compound  space group  system  functional  density of states within about 0.4 eV of the Fermi level [states/eV per atom]
Cu2 In1 Pd1  P4/mmm, no. 123  substitutional Pt impurity at the Cu site, 1-in-16 replacement  r2SCAN  0.344